First-principles data

cleavage of adsorbed SiClOCH(CH₃)₂ into adsorbed SiOCH(CH₃)₂ and one Cl adatom on the Si-terminated (021) face of TiSi₂ in the C49 structure (lattice constants ordered a < c < b) / harmonic transition-state theory on optB88-vdW//rev-vdW-DF2 (remark: the same calculation in rev-vdW-DF2 missed its lab check on barriers; the surface itself rearranges; the barrier may be too low, as DFT didn't follow the whole path) / log10 of the forward rate constant in s⁻¹ (200 °C) 9.5 / log10 of the forward rate constant in s⁻¹ (300 °C) 10.1 / log10 of the forward rate constant in s⁻¹ (400 °C) 10.4 / log10 of the backward rate constant in s⁻¹ (300 °C, per site at unit coverages) 5.8
the reaction Mo(cyclo[CCHCHCHCH])* → Mo* + cyclo[CCHCHCHCH]* on Mo(110) / harmonic transition-state theory on optB88-vdW//rev-vdW-DF2 (remark: the same calculation in rev-vdW-DF2 missed its lab check on barriers; the saddle has no imaginary mode on a rigid slab) / log10 of the forward rate constant in s⁻¹ (200 °C) 10.4 / log10 of the forward rate constant in s⁻¹ (300 °C) 10.7 / log10 of the forward rate constant in s⁻¹ (400 °C) 10.9 / log10 of the backward rate constant in s⁻¹ (300 °C, per site at unit coverages) 10.3
the reaction CH2CHC(C)O* → CHCHC(C)O* + H* on Ru(10-15) / harmonic transition-state theory on RPBE//rev-vdW-DF2 / log10 of the forward rate constant in s⁻¹ (200 °C) 2.9 / log10 of the forward rate constant in s⁻¹ (300 °C) 4.7 / log10 of the forward rate constant in s⁻¹ (400 °C) 6.0 / log10 of the backward rate constant in s⁻¹ (300 °C, per site at unit coverages) 6.2
the reaction AlH3(N(CH3)3)* → AlH2(N(CH3)3)* + H* on Al-terminated RuAl(100) precovered with 2.5 acac per nm², 1.61 nm² cell, acac: acetylacetonate / harmonic transition-state theory on optB88-vdW//rev-vdW-DF2 (remark: the same calculation in rev-vdW-DF2 missed its lab check on clean surfaces' barriers; may be too fast, as any rise to the separated fragments isn't counted) / log10 of the forward rate constant in s⁻¹ (200 °C) 2.7 / log10 of the forward rate constant in s⁻¹ (300 °C) 4.5 / log10 of the forward rate constant in s⁻¹ (400 °C) 5.9 / log10 of the reaction probability per collision from the gas (300 °C, if the layer doesn't block it) 0.0
CCHCHC(O)CHC* → CHCHC* + CCHCO* on Rh(111) / harmonic transition-state theory on rev-vdW-DF2 (remark: this method missed its lab check on barriers) / log10 of the forward rate constant in s⁻¹ (200 °C) 4.8 / log10 of the forward rate constant in s⁻¹ (300 °C) 6.3 / log10 of the forward rate constant in s⁻¹ (400 °C) 7.4 / log10 of the backward rate constant in s⁻¹ (300 °C, per site at unit coverages) 6.4
SiBrI(ads) → SiI(ads) + Br(ads) on Si-terminated tetragonal MoSi₂(112) / harmonic transition-state theory on rev-vdW-DF2 (remark: this method missed its lab check on barriers) / log10 of the forward rate constant in s⁻¹ (200 °C) 10.7 / log10 of the forward rate constant in s⁻¹ (300 °C) 11.0 / log10 of the forward rate constant in s⁻¹ (400 °C) 11.2
surface dissociation step CH₃CH(C)CH₃* + * → CH₃C(C)CH₃* + H* on Al/Co-terminated CoAl(110) / harmonic transition-state theory on optB88-vdW//rev-vdW-DF2 (remark: the same calculation in rev-vdW-DF2 missed its lab check on barriers) / log10 of the forward rate constant in s⁻¹ (200 °C) 6.8 / log10 of the forward rate constant in s⁻¹ (300 °C) 7.9 / log10 of the forward rate constant in s⁻¹ (400 °C) 8.7 / log10 of the backward rate constant in s⁻¹ (300 °C, per site at unit coverages) 5.0
WOF₃* dissociation to WF₃* + O* at the (110) surface of tungsten / harmonic transition-state theory on r2SCAN+rVV10//rev-vdW-DF2 (remark: the same calculation in rev-vdW-DF2 missed its lab check on barriers; the barrier may be too low, as DFT didn't follow the whole path) / log10 of the forward rate constant in s⁻¹ (200 °C) 5.6 / log10 of the forward rate constant in s⁻¹ (300 °C) 6.8 / log10 of the forward rate constant in s⁻¹ (400 °C) 7.7 / log10 of the backward rate constant in s⁻¹ (300 °C, per site at unit coverages) 1.8
the reaction MoO(NH3)* → Mo(NH3)* + O* on Mo/N-terminated β-Mo2N(001) / harmonic transition-state theory on rev-vdW-DF2 (remark: this method missed its lab check on barriers) / log10 of the forward rate constant in s⁻¹ (200 °C) 0.7 / log10 of the forward rate constant in s⁻¹ (300 °C) 3.0 / log10 of the forward rate constant in s⁻¹ (400 °C) 4.5 / log10 of the backward rate constant in s⁻¹ (300 °C, per site at unit coverages) 8.8
Ir(CH₂CCH₂)(CO)₃* → Ir(CO)₃* + CH₂CCH₂* on Ir(211) / harmonic transition-state theory on rev-vdW-DF2 (remark: this method missed its lab check on barriers) / log10 of the forward rate constant in s⁻¹ (200 °C) 9.0 / log10 of the forward rate constant in s⁻¹ (300 °C) 9.7 / log10 of the forward rate constant in s⁻¹ (400 °C) 10.2 / log10 of the backward rate constant in s⁻¹ (300 °C, per site at unit coverages) -1.6
surface reaction CH₃N(CH₂)CH₂CH(CH₃)O* → CH₃CH(O)CH₂N(CH₂)CH₂* + H* on the Ni-terminated δ-Ni₂Si(100) surface (axes b < a < c) / harmonic transition-state theory on r2SCAN+rVV10//rev-vdW-DF2 (remark: the same calculation in rev-vdW-DF2 missed its lab check on barriers) / log10 of the forward rate constant in s⁻¹ (200 °C) 6.9 / log10 of the forward rate constant in s⁻¹ (300 °C) 8.0 / log10 of the forward rate constant in s⁻¹ (400 °C) 8.8 / log10 of the backward rate constant in s⁻¹ (300 °C, per site at unit coverages) 8.3
SiHCl₂* dissociation to SiCl₂* + H* at the (111) surface of nickel / harmonic transition-state theory on rev-vdW-DF2 (remark: this method missed its lab check on barriers; the saddle is mainly another motion than the bond's breaking) / log10 of the forward rate constant in s⁻¹ (200 °C) 11.9 / log10 of the forward rate constant in s⁻¹ (300 °C) 12.0 / log10 of the forward rate constant in s⁻¹ (400 °C) 12.1 / log10 of the backward rate constant in s⁻¹ (300 °C, per site at unit coverages) 6.2